| crystal | system | theory | F_restoring on MoBr2 at t = 244.53 fs [eV/Å] | F_restoring on MoBr2 at t = 328.53 fs [eV/Å] |
|---|---|---|---|---|
| (110)-oriented molybdenum with 7.2 × 10¹⁴ bromine atoms/cm² added to its bare surface | recoil ejection of MoBr2 from the surface, 9.642 eV outward recoil normal to the surface applied to all of MoBr2 including shared ligands, one trajectory, 10 Mo-Mo and 4 Br-Mo bonds to the surface, Mo 2.08 Å below the highest atom, A = 0.84 nm², T = 0 K | r2SCAN molecular dynamics | 0.54 | 0.19 |